hydroxylated m-ZrO2(-111) slab with 4.5 bridge-bonded OH per nm² of surface, N atom (in C12H29N3Ta; bonded to C and Ta, and to Zr of the surface) of the adsorbed product of the step O-H* + Ta(NtBu)(NEt2)3 → O-Ta(NtBu)(NEt2)2* + HNEt2, surface coverage 0.75 nm⁻² by r2SCAN ΔSCF on r2SCAN+rVV10 geometries (remark: its lab check passed, but had no case like this; the product may have lower forms) -> N 1s binding energy (referenced to the vacuum level of the adsorbate-free surface, calibrated to one measured line) 400.93 eV